DFT results

Compound & Symmetry & System & Theory & r²SCAN intraband plasma frequency with spin-orbit coupling correction, if any [eV] \\
\hline
WRhPt & Imm2 & spin-orbit: if heavy & the bands' velocities (r²SCAN, with PBEsol's spin-orbit correction) & 6.23 \\
Ti$_{3}$WC$_{4}$ & P6$_{3}$/mmc & spin-orbit: if heavy & the bands' velocities (r²SCAN, with PBEsol's spin-orbit correction) & 1.71 \\
LiPtGa & P$\bar{3}$m1 & spin-orbit: if heavy & the bands' velocities (r²SCAN, with PBEsol's spin-orbit correction) & 6.55 \\
Ta2WMo3 & P-3m1 & - & the bands' velocities (r²SCAN, with PBEsol's spin-orbit correction) & 7.15 \\
Lu$_{3}$As$_{2}$Se & I4/mmm & spin-orbit: if heavy & the bands' velocities (r²SCAN, with PBEsol's spin-orbit correction) & 4.50 \\
TaMoCN & Pmm2 & spin-orbit: if heavy & the bands' velocities (r²SCAN, with PBEsol's spin-orbit correction) & 1.95 \\
Ac$_{4}$Cd$_{3}$In$_{5}$ & P3m1 & spin-orbit: if heavy & the bands' velocities (r²SCAN, with PBEsol's spin-orbit correction) & 2.64 \\
HfAu$_{2}$ & P6$_{2}$22 & spin-orbit: if heavy & the bands' velocities (r²SCAN, with PBEsol's spin-orbit correction) & 2.63 \\
TaMo$_{2}$ & I4/mmm & spin-orbit: if heavy & the bands' velocities (r²SCAN, with PBEsol's spin-orbit correction) & 6.75 \\
Sc$_{2}$HfB$_{4}$O & R$\bar{3}$m & spin-orbit: if heavy & the bands' velocities (r²SCAN, with PBEsol's spin-orbit correction) & 3.70 \\
YTh$_{2}$As$_{2}$Se & Immm & spin-orbit: if heavy & the bands' velocities (r²SCAN, with PBEsol's spin-orbit correction) & 4.80 \\
TaMo$_{3}$ & Fm$\bar{3}$m & spin-orbit: if heavy & the bands' velocities (r²SCAN, with PBEsol's spin-orbit correction) & 7.10 \\
Hf$_{3}$B$_{4}$N & R$\bar{3}$m & spin-orbit: if heavy & the bands' velocities (r²SCAN, with PBEsol's spin-orbit correction) & 5.12 \\
Zr$_{6}$Bi$_{2}$P & P$\bar{6}$2m & - & the bands' velocities (r²SCAN, with PBEsol's spin-orbit correction) & 2.22 \\
Th$_{4}$C$_{3}$N & R$\bar{3}$m & spin-orbit: if heavy & the bands' velocities (r²SCAN, with PBEsol's spin-orbit correction) & 3.17 \\
indium monotelluride & P6$_{3}$/mmc & spin-orbit: if heavy & the bands' velocities (r²SCAN, with PBEsol's spin-orbit correction) & 4.63 \\
Hf$_{3}$ZrB$_{4}$ & Pmm2 & spin-orbit: if heavy & the bands' velocities (r²SCAN, with PBEsol's spin-orbit correction) & 4.91 \\
Hf$_{2}$MoTe$_{2}$ & I4/mmm & spin-orbit: if heavy & the bands' velocities (r²SCAN, with PBEsol's spin-orbit correction) & 2.58 \\
NaSrCu2Sb2 & P-3m1 & spin-orbit: if heavy & the bands' velocities (r²SCAN, with PBEsol's spin-orbit correction) & 3.62 \\
Na2ScIn3Te6 & R-3m & - & the bands' velocities (r²SCAN, with PBEsol's spin-orbit correction) & 2.61 \\
BaPt3Zn2 & P6/mmm & spin-orbit: if heavy & the bands' velocities (r²SCAN, with PBEsol's spin-orbit correction) & 4.84 \\
Pt$_{5}$Zn$_{4}$Ga & Cmmm & spin-orbit: if heavy & the bands' velocities (r²SCAN, with PBEsol's spin-orbit correction) & 6.51 \\